crystal; space group; system; functional; remark; result
surface reaction WF6(ads) + AlH2(ads) → WF5(ads) + AlH2F(ads) on W(110); -; -; harmonic transition-state theory on RPBE//rev-vdW-DF2; "an adsorbed state has a lower form, perhaps behind a barrier; the path may rise further; only an estimate, as no saddle converged"; "common logarithm of the rate constant of the forward reaction in s⁻¹ per site, at 200 °C and unit coverages 7.1; common logarithm of the rate constant of the forward reaction in s⁻¹ per site, at 300 °C and unit coverages 8.0; common logarithm of the rate constant of the forward reaction in s⁻¹ per site, at 400 °C and unit coverages 8.7"
Ru substituting for Co at the coincidence interface of B20 CoSi(001) with Ti-terminated TiN(111); -; one solute atom per 1.15 nm², matched at 6:15 surface cells, rotated by 0°, TiN strained by 1.5% and -2.4%; r²SCAN; "this method missed its lab check; an idealized interface, with no sites tried inside the TiN; r2SCAN probably overstates its magnetism; the host has moments that may be an artifact; the interface was relaxed in a higher electronic state; the conductor would break within itself first"; "Rice-Wang change in cleavage work per impurity atom (negative when embrittling), impurity left on the TiN side of the cleaved interface 2.28 eV; change in interfacial work of separation ΔW_sep per area, solute on the TiN side after fracture 0.32 J/m^2"
Si–Si bond scission in SiH(OH)2-SiH3 (Si cluster model) by aqueous F⁻ in the presence of NH4⁺; -; 3 extra explicit H2O, [preassociated etchant] = 1 M, associative mechanism; r2SCAN-D4/SMD//B3LYP-D4; this method missed its lab check; "ΔG_RC relative to isolated reactants (T = 25 °C) 1.1 kJ/mol; Gibbs free energy of the first transition state (Si-F bond formation) relative to the separated reactants at 25 °C 35.4 kJ/mol; Gibbs free energy at 25 °C of adduct intermediate Int1 referenced to the infinitely separated reactants 24.2 kJ/mol; ΔG‡ of TS2 (Si–Si scission, 25 °C) measured from the separated reactants 46.8 kJ/mol; G_rel of intermediate 2 after bond scission and attachment of a new group to the center (25 °C, reference: separated reactants) 20.2 kJ/mol; Gibbs free energy of the product complex relative to the separated reactants at 25 °C -92.1 kJ/mol"
amorphous In-Ga-Zn-O (In:Ga:Zn = 1:3:6); -; "O atom (bonded to 1 In, 1 Ga and 2 Zn; to 1 In, 1 Ga and 1 Zn without the defect; 2.59 Å from the defect) at an O vacancy with one H 4.0 Å away (charge -1; as H on metal; the missing O was bonded to 2 Ga and 2 Zn; the metals nearest to the vacant site are Ga at 1.3 Å, Zn at 1.8 Å, Zn at 2.0 Å, Zn at 3.1 Å and Ga at 3.6 Å)"; LAK on r2SCAN geometries; "such values missed their lab check; a learned potential made the glass; metals trap two of the electrons, and in HSE06 such forms are almost never as stable as charge +1; includes a lasting rearrangement of the glass"; NQCC C_Q for ¹⁷O -2.45 MHz
gas-phase reaction Mo(OH)Cl4 + H2O → Mo(OH)2Cl3 + HCl; -; -; PBE0-D3(BJ)//ωB97X-D3(BJ); the same calculation in ωB97M-V missed its lab check on activation energies; enthalpy of the doublet transition state relative to the separated reactants at 298 K 3.2 kJ/mol
GaSb; F-43m; recoiling Sb atom, bonded to 4 Ga, 144-atom cell at 0 K, kicked along [0.17 -1 0.01], 48° from pointing at a bonded neighbour, on a line that passes 1.8 Å from the Ga atom 4.8 Å ahead, one trajectory after a recoil of 15.7 eV; r2SCAN molecular dynamics; -; "PKA displacement magnitude Δr(t = 7.46 fs) 0.37 angstrom; PKA displacement magnitude Δr(t = 12.1 fs) 0.59 angstrom; PKA displacement magnitude Δr(t = 16.91 fs) 0.82 angstrom; PKA displacement magnitude Δr(t = 24.56 fs) 1.15 angstrom; PKA displacement magnitude Δr(t = 35.72 fs) 1.59 angstrom; PKA displacement magnitude Δr(t = 50.94 fs) 2.15 angstrom"
HfO2; -; Hf primary knock-on atom (PKA), monoclinic P2_1/c baddeleyite structure with a < b < c and β = 99°, CN = 7 (O), 192-atom cell, 0 K, knock-on about 3° from the direction straight at one bonded neighbour, 3° off aiming at a bonded neighbour, 112° to [001], line of flight 0.2 Å from the O atom 2.0 Å in front, one MD trajectory after a 51.4 eV recoil; HSE06 on r2SCAN geometries; not checked against measurements; highest potential energy of any trajectory frame, referenced to the ideal crystal 33.78 eV
aqueous-phase reaction between Si(OH)3(SiH2CH3) and HF forming SiH3(CH3) and SiF(OH)3; -; non-ionized species at 1 mol·L⁻¹ in pure water, solvent not modeled explicitly; ωB97M-V/C-PCM//B3LYP-D4; checked against only a few measurements; reaction free energy at 25 °C -169.3 kJ/mol
Sb_Ta in a-Ta4N; -; averaged over the different sites; RPBE on r2SCAN geometries; "not checked against measurements; a learned potential made the glass; other atoms move most in some hops; only 2 sites gave a value; sites were chosen for an easy hop of the host's atom"; energy barrier for hopping into an adjacent Ta vacancy 1.39 eV
a-SiO2 terminated by OH at an areal density of 4.1 nm⁻²; -; "band of the Hf-N stretch of N bonded to two C and Hf (mixed with the rock of CH3 bonded to C; 2 modes per cell) at the reacting site after the step O-H* + O-Hf(NEtMe)3* → (O)2Hf(NEtMe)2* + HNEtMe (earlier: Hf(NEtMe)4 binds at O-H and loses NEtMe as HNEtMe), 1.5 nm² supercell"; r2SCAN+rVV10; "one small patch, and a learned potential made the glass; the product may have lower forms"; weight of the assigned motion in the band 33 %
vapor-phase ligand metathesis of Ta(CH3)3Cl2 with Ga(CH3)3 giving Ta(CH3)4Cl and Ga(CH3)2Cl; -; -; ωB97X-D3(BJ); -; "r_Ta–C (new bond in product 1) 2.15 angstrom; Mayer bond index for the Ta-C bond formed in the first product 1.10; Hirshfeld charge of Ta in the first product 0.72 e; interatomic distance R(Ga-Cl) of the newly created bond in the second product 2.17 angstrom; Mayer bond order (MBO) of the newly formed Ga–Cl bond in the second product 1.04; Ga Hirshfeld charge (product 2) 0.53 e"
rutile SnO2; -; Sc substitutional on Sn (Sc_Sn), charge 0, spin 1/2, about Cs symmetry, nucleus: Sn with 6 O at 2.05 to 2.07 Å, 4.84 Å from the atom with the most spin, mean of 2 alike; PBEsol on HSE06 geometries; the isotropic part lacks core polarization; "a_iso(¹¹⁹Sn) 27.9 MHz; ¹¹⁹Sn dipolar hyperfine coupling T (A∥ = a_iso + 2T) -0.21 MHz"
Ga7AlAs8; F-43m; Hf substitutional on Ga (Hf_Ga), ordered alloy, 24g site, 4 As neighbours at a mean 2.46 Å; HSE; "spin-orbit coupling matters here, and is left out; less sure for a partly filled d or f shell; this method missed its lab check"; "E(+1/0) - E_VBM 1.32 eV; E_CBM - E(+1/0) 0.17 eV"
cubic Y2O3; Ia-3; N–vacancy defect pair (N_O–V_Y), charge -3, spin 1/2, on the Y site with 6 O at a mean 2.28 Å, about C1 symmetry, nucleus: Y with 1 N at 2.23 Å and 5 O at 2.23 to 2.43 Å, 2.23 Å from the atom with the most spin; DD-PBE0 on HSE06 geometries; -; spin density integrated over the atom's Voronoi cell 0.002 electrons
dissociation of adsorbed CH3CHCH2 into adsorbed CH3CHCH and H on Rh(100); -; -; RPBE//rev-vdW-DF2; -; "forward activation barrier from the adsorbed reactant 0.44 eV; transition-state energy relative to the gas-phase reactant 0.04 eV"
cubic SrTiO3; Pm-3m; Br on O's site, with the pure elements as reservoirs; HSE; not checked against measurements; "ΔH_f (E_F = E_VBM + E_g/2) 3.92 eV; ground-state defect charge for E_F − E_V = E_g/2 1 e; defect formation energy of the +1 charge state for E_F at the valence band edge 2.25 eV"